reaction Al(N(CH3)2)(EtCp)* → Al(N(CH3)2)* + (EtCp)* on Al/Ni-terminated NiAl(110) by r2SCAN+rVV10//rev-vdW-DF2 (remark: the same calculation in rev-vdW-DF2 missed its lab check; no saddle, as the path falls straight to the products) -> energy of the proposed path's top above the adsorbed reactant 1.01 eV
the reaction CHNC(CH3)NC* → CNC(CH3)NC* + H* on Rh(111) by optB88-vdW//rev-vdW-DF2 (remark: the same calculation in rev-vdW-DF2 missed its lab check; no saddle, as the path falls straight to the products) -> energy of the proposed path's top above the adsorbed reactant 0.74 eV
reaction AlH3(N(CH3)3)* → AlH2(N(CH3)3)* + H* on Ir(111) precovered with 11.6 Al per nm², 1.03 nm² cell by RPBE//rev-vdW-DF2 (remark: the surface itself rearranges; an adsorbed state may be short-lived; the search may have missed a lower arrangement of the layer; no saddle, as the path falls straight to the products; the top lies below the separated reactants or products) -> energy of the proposed path's top above the adsorbed reactant -0.03 eV
the reaction Mo(NH2)I4* → Mo(NH2)I3* + I* on Mo/N-terminated β-Mo2N(001) by optB88-vdW//rev-vdW-DF2 (remark: the same calculation in rev-vdW-DF2 missed its lab check; no saddle, as the path falls straight to the products; the top lies below the separated reactants or products) -> energy of the proposed path's top above the adsorbed reactant -0.06 eV
CHC* dissociation to C2* + H* on O/Mo(110) with 14.3 O atoms/nm², 1.12 nm² cell by r2SCAN+rVV10//rev-vdW-DF2 (remark: the same calculation in rev-vdW-DF2 missed its lab check on clean surfaces' barriers; the surface itself rearranges; the layer rearranges into a higher form than its reference, and a lower one may exist; the search may have missed a lower arrangement of the layer; no saddle, and the path may rise further) -> energy of the proposed path's top above the adsorbed reactant 2.23 eV
W(CO)₄* → W(CO)₃* + CO* on Si-terminated tetragonal WSi₂(112) by optB88-vdW//rev-vdW-DF2 (remark: the same calculation in rev-vdW-DF2 missed its lab check; no saddle, as the path falls straight to the products) -> energy of the proposed path's top above the adsorbed reactant 0.24 eV
splitting of Al(CH₃)Br₂* into AlBr₂* and CH₃* on the Al₃Ta(110) surface with aluminum as the outermost layer by rev-vdW-DF2 (remark: this method missed its lab check; no saddle, and the path may rise further; the top lies below the separated reactants or products) -> energy of the proposed path's top above the adsorbed reactant 0.43 eV, energy of the proposed path's top relative to the gas-phase reactant -1.65 eV
reaction Co(tmeda)* → Co* + tmeda* on Al/Co-terminated CoAl(110), tmeda: tetramethylethylenediamine by optB88-vdW//rev-vdW-DF2 (remark: the same calculation in rev-vdW-DF2 missed its lab check; the program warned about an electronic state; no saddle was found on the path) -> energy of the proposed path's top above the adsorbed reactant 1.45 eV
the reaction Mo(CO)4* → Mo(CO)3* + CO* on Si-terminated Mo3Si(110) by r2SCAN+rVV10//rev-vdW-DF2 (remark: the same calculation in rev-vdW-DF2 missed its lab check; no saddle, as the path falls straight to the products) -> energy of the proposed path's top above the adsorbed reactant 0.36 eV
the reaction Si2* → 2 Si* on Al-terminated θ-CuAl2(001) by rev-vdW-DF2 (remark: this method missed its lab check; an earlier saddle may be higher; no saddle was found on the path) -> energy of the proposed path's top above the adsorbed reactant 0.18 eV
WO(CH₃)Cl₃* fragmentation step giving WOCl₃* + CH₃* on an W(110) slab by RPBE//rev-vdW-DF2 (remark: no saddle, as the path falls straight to the products; further bonds break past the saddle) -> energy of the proposed path's top above the adsorbed reactant 0.10 eV
reaction Zn(C2H5)(acac)* → Zn(acac)* + C2H5* on Ni(111), acac: acetylacetonate by RPBE//rev-vdW-DF2 (remark: no saddle, as the path falls straight to the products; the reactant is unbound in this method, so this means little) -> energy of the proposed path's top above the adsorbed reactant 0.51 eV
reaction Ta(N(CH3)2)3(NH)* → Ta(N(CH3)2)2(NH)* + N(CH3)2* on N-terminated ε-TaN(10-11) by optB88-vdW//rev-vdW-DF2 (remark: the same calculation in rev-vdW-DF2 missed its lab check; no saddle was found on the path) -> energy of the proposed path's top above the adsorbed reactant 0.41 eV
the reaction Ti(C6H6)* → Ti* + C6H6* on Si-terminated TiSi(210) (axes b < c < a) by rev-vdW-DF2 (remark: this method missed its lab check; no saddle was found on the path) -> energy of the proposed path's top above the adsorbed reactant 1.77 eV
loss of one H atom from surface-bound Ru(CH₃CH(CH₂)CH₃)Cl(CO)₃ yielding Ru(CH₃C(CH₂)CH₃)Cl(CO)₃ and H adsorbates on aluminum-terminated RuAl(100) by r2SCAN+rVV10//rev-vdW-DF2 (remark: the same calculation in rev-vdW-DF2 missed its lab check; the barrier may be too low, as DFT didn't follow the whole path; a much lower path may exist; no saddle was found on the path) -> energy of the proposed path's top above the adsorbed reactant 1.32 eV
the reaction SiF2* → SiF* + F* on Ni/Si-terminated NiSi(111) by RPBE//rev-vdW-DF2 (remark: the surface itself rearranges; no saddle, as the path falls straight to the products) -> energy of the proposed path's top above the adsorbed reactant 0.62 eV, energy of the proposed path's top relative to the gas-phase reactant -1.11 eV
surface decomposition of SiFI* to SiI* + F* on the Si termination of tetragonal-phase MoSi₂(112) by r2SCAN+rVV10//rev-vdW-DF2 (remark: the same calculation in rev-vdW-DF2 missed its lab check; the surface itself rearranges; no saddle was found on the path) -> energy of the proposed path's top above the adsorbed reactant 0.76 eV
reaction Ti(N(CH3)2)(Cp)* → Ti(N(CH3)2)* + (Cp)* on Si-terminated C54-TiSi2(111) by optB88-vdW//rev-vdW-DF2 (remark: the same calculation in rev-vdW-DF2 missed its lab check; no saddle, and the path may rise further) -> energy of the proposed path's top above the adsorbed reactant 1.69 eV
reaction (Cp)* → cyclo[CCHCHCHCH]* + H* on Si-terminated PtSi(011) (axes b < a < c) by rev-vdW-DF2 (remark: this method missed its lab check; no saddle, as the path falls straight to the products) -> energy of the proposed path's top above the adsorbed reactant 1.38 eV
elementary step Al(CH₃)Cl₂* + * → Al(CH₃)Cl* + Cl* on Ru(0001) by RPBE//rev-vdW-DF2 (remark: a bond is so stretched that an adsorbate may be little more than its pieces; the path may not begin at the reactant's pose; no saddle, as the path falls straight to the products; the top lies below the separated reactants or products) -> energy of the proposed path's top above the adsorbed reactant -0.02 eV
the reaction SiH2I2* → SiHI2* + H* on Si-terminated ZrSi2(021) (axes c < a < b) by optB88-vdW//rev-vdW-DF2 (remark: the same calculation in rev-vdW-DF2 missed its lab check; no saddle, as the path falls straight to the products; further bonds break past the saddle) -> energy of the proposed path's top above the adsorbed reactant 0.13 eV, energy of the proposed path's top relative to the gas-phase reactant -0.60 eV
the reaction Ti(NH3)F3* → Ti(NH2)(HF)F2* on N/Ti-terminated TiN(100) by r2SCAN+rVV10//rev-vdW-DF2 (remark: the same calculation in rev-vdW-DF2 missed its lab check; no saddle, and the path may rise further) -> energy of the proposed path's top above the adsorbed reactant 1.45 eV
the reaction Al(CH3CH(CH2)CH3)2(EtCp)* → Al(CH3CH(CH2)CH3)2* + (EtCp)* on Al/Ir-terminated IrAl(110) by r2SCAN+rVV10//rev-vdW-DF2 (remark: the same calculation in rev-vdW-DF2 missed its lab check; no saddle was found on the path) -> energy of the proposed path's top above the adsorbed reactant 0.77 eV, energy of the proposed path's top relative to the gas-phase reactant -3.20 eV
reaction Mo((CH3)3CN)(N(CH3)2)* → Mo(N(CH3)2)* + (CH3)3CN* on Si-terminated Mo5Si3(110) by r2SCAN+rVV10//rev-vdW-DF2 (remark: the same calculation in rev-vdW-DF2 missed its lab check; a ligand is bound by another atom than usual; no saddle was found on the path) -> energy of the proposed path's top above the adsorbed reactant 0.48 eV